Simulation summary

In2Nb5 (#12) / r2SCAN / 44 component of the elastic stiffness tensor in Voigt notation: 84.8 GPa / 55 component of the elastic stiffness tensor in Voigt notation: 53.9 GPa / 66 component of the elastic stiffness tensor in Voigt notation: 79.8 GPa / 15 component of the elastic stiffness tensor in Voigt notation: 5.8 GPa / 25 component of the elastic stiffness tensor in Voigt notation: 8.5 GPa / 35 component of the elastic stiffness tensor in Voigt notation: -7.1 GPa
Ga2InCa3 (#123) / r2SCAN / 11 component of the elastic stiffness tensor in Voigt notation: 58.4 GPa / 12 component of the elastic stiffness tensor in Voigt notation: 31.3 GPa / 13 component of the elastic stiffness tensor in Voigt notation: 32.4 GPa / 33 component of the elastic stiffness tensor in Voigt notation: 57.5 GPa / 44 component of the elastic stiffness tensor in Voigt notation: 43.6 GPa / 66 component of the elastic stiffness tensor in Voigt notation: 43.7 GPa
BiCuO5As (#2) / r2SCAN / 24 component of the elastic stiffness tensor in Voigt notation: 10.6 GPa / 25 component of the elastic stiffness tensor in Voigt notation: 2.7 GPa / 26 component of the elastic stiffness tensor in Voigt notation: -38.3 GPa / 34 component of the elastic stiffness tensor in Voigt notation: 11.8 GPa / 35 component of the elastic stiffness tensor in Voigt notation: 24.7 GPa / 36 component of the elastic stiffness tensor in Voigt notation: 17.2 GPa
Sn6Mg5Ca (#71) / r2SCAN / 44 component of the elastic stiffness tensor in Voigt notation: 10.4 GPa / 55 component of the elastic stiffness tensor in Voigt notation: 20.8 GPa / 66 component of the elastic stiffness tensor in Voigt notation: 13.7 GPa
Au4Pd2Hf (#12) / r2SCAN / 11 component of the elastic stiffness tensor in Voigt notation: 210 GPa / 12 component of the elastic stiffness tensor in Voigt notation: 152 GPa / 13 component of the elastic stiffness tensor in Voigt notation: 123 GPa / 22 component of the elastic stiffness tensor in Voigt notation: 216 GPa / 23 component of the elastic stiffness tensor in Voigt notation: 152 GPa / 33 component of the elastic stiffness tensor in Voigt notation: 226 GPa
SiSe2 (#14) / r2SCAN+rVV10 / 46 component of the elastic stiffness tensor in Voigt notation: -2.9 GPa
CoZr2As (#11) / r2SCAN / 46 component of the elastic stiffness tensor in Voigt notation: 8.9 GPa
Y2Co2In (Cmmm) / r2SCAN / 11 component of the elastic stiffness tensor in Voigt notation: 125 GPa / 12 component of the elastic stiffness tensor in Voigt notation: 51.2 GPa / 13 component of the elastic stiffness tensor in Voigt notation: 58.5 GPa / 22 component of the elastic stiffness tensor in Voigt notation: 116 GPa / 23 component of the elastic stiffness tensor in Voigt notation: 54.1 GPa / 33 component of the elastic stiffness tensor in Voigt notation: 111 GPa
ordered Y2BiTe0.5Se0.5 (#10) / r2SCAN+rVV10 / 46 component of the elastic stiffness tensor in Voigt notation: 22.7 GPa
Ni2CuSbO6 (#146) / r2SCAN+U / 15 component of the elastic stiffness tensor in Voigt notation: -3.7 GPa
ZnN2H4Te (#4) / r2SCAN+rVV10 (remark: elastically unstable) / 46 component of the elastic stiffness tensor in Voigt notation: 1.0 GPa
Ir9FeZr2 (#123) / r2SCAN / 11 component of the elastic stiffness tensor in Voigt notation: 434 GPa / 12 component of the elastic stiffness tensor in Voigt notation: 221 GPa / 13 component of the elastic stiffness tensor in Voigt notation: 225 GPa / 33 component of the elastic stiffness tensor in Voigt notation: 443 GPa / 44 component of the elastic stiffness tensor in Voigt notation: 203 GPa / 66 component of the elastic stiffness tensor in Voigt notation: 210 GPa
Ga3Ir2Sr (#63) / r2SCAN / 44 component of the elastic stiffness tensor in Voigt notation: 67.7 GPa / 55 component of the elastic stiffness tensor in Voigt notation: 49.4 GPa / 66 component of the elastic stiffness tensor in Voigt notation: 38.9 GPa
Pb2Zn3P2O14Te2 (#14) / r2SCAN / 11 component of the elastic stiffness tensor in Voigt notation: 137 GPa / 12 component of the elastic stiffness tensor in Voigt notation: 51.9 GPa / 13 component of the elastic stiffness tensor in Voigt notation: 62.6 GPa / 22 component of the elastic stiffness tensor in Voigt notation: 84.3 GPa / 23 component of the elastic stiffness tensor in Voigt notation: 40.5 GPa / 33 component of the elastic stiffness tensor in Voigt notation: 109 GPa
BiNiO3 (P-1) / r2SCAN+U / 44 component of the elastic stiffness tensor in Voigt notation: 79.2 GPa / 55 component of the elastic stiffness tensor in Voigt notation: 71.1 GPa / 66 component of the elastic stiffness tensor in Voigt notation: 64.6 GPa / 14 component of the elastic stiffness tensor in Voigt notation: -5.1 GPa / 15 component of the elastic stiffness tensor in Voigt notation: -4.1 GPa / 16 component of the elastic stiffness tensor in Voigt notation: -35.2 GPa
Cu3Sc3Ge2Si (#189) / r2SCAN / 11 component of the elastic stiffness tensor in Voigt notation: 205 GPa / 12 component of the elastic stiffness tensor in Voigt notation: 59.6 GPa / 13 component of the elastic stiffness tensor in Voigt notation: 75.8 GPa / 33 component of the elastic stiffness tensor in Voigt notation: 220 GPa / 44 component of the elastic stiffness tensor in Voigt notation: 95.8 GPa
Ba2MgMo4O10(SeO3)4 (P1) / r2SCAN+U / 11 component of the elastic stiffness tensor in Voigt notation: 70.2 GPa / 12 component of the elastic stiffness tensor in Voigt notation: 30.9 GPa / 13 component of the elastic stiffness tensor in Voigt notation: 41.1 GPa / 22 component of the elastic stiffness tensor in Voigt notation: 53.3 GPa / 23 component of the elastic stiffness tensor in Voigt notation: 38.6 GPa / 33 component of the elastic stiffness tensor in Voigt notation: 139 GPa
Ca6Al3Si8N18 (P1) / r2SCAN / 45 component of the elastic stiffness tensor in Voigt notation: 18.1 GPa / 46 component of the elastic stiffness tensor in Voigt notation: 5.8 GPa / 56 component of the elastic stiffness tensor in Voigt notation: 8.3 GPa
Ir2La6O (#14) / r2SCAN / 46 component of the elastic stiffness tensor in Voigt notation: 1.0 GPa
C4H22Cl3O10Pr (#2) / r2SCAN+rVV10 / 44 component of the elastic stiffness tensor in Voigt notation: 14.2 GPa / 55 component of the elastic stiffness tensor in Voigt notation: 10.8 GPa / 66 component of the elastic stiffness tensor in Voigt notation: 11.8 GPa / 14 component of the elastic stiffness tensor in Voigt notation: 0.0 GPa / 15 component of the elastic stiffness tensor in Voigt notation: -5.9 GPa / 16 component of the elastic stiffness tensor in Voigt notation: -3.4 GPa
Cr6DyGe6 (#38) / r2SCAN / 44 component of the elastic stiffness tensor in Voigt notation: 79.8 GPa / 55 component of the elastic stiffness tensor in Voigt notation: 85.6 GPa / 66 component of the elastic stiffness tensor in Voigt notation: 86.3 GPa
Ga6NiCo5 (#65) / r2SCAN / 44 component of the elastic stiffness tensor in Voigt notation: 113 GPa / 55 component of the elastic stiffness tensor in Voigt notation: 113 GPa / 66 component of the elastic stiffness tensor in Voigt notation: 45.6 GPa
Al4Cu2Rh (#65) / r2SCAN / 11 component of the elastic stiffness tensor in Voigt notation: 229 GPa / 12 component of the elastic stiffness tensor in Voigt notation: 96.6 GPa / 13 component of the elastic stiffness tensor in Voigt notation: 96.7 GPa / 22 component of the elastic stiffness tensor in Voigt notation: 289 GPa / 23 component of the elastic stiffness tensor in Voigt notation: 70.2 GPa / 33 component of the elastic stiffness tensor in Voigt notation: 234 GPa
Fe3Si (Pm-3m) / r2SCAN / 11 component of the elastic stiffness tensor in Voigt notation: 217 GPa / 12 component of the elastic stiffness tensor in Voigt notation: 144 GPa / 44 component of the elastic stiffness tensor in Voigt notation: 131 GPa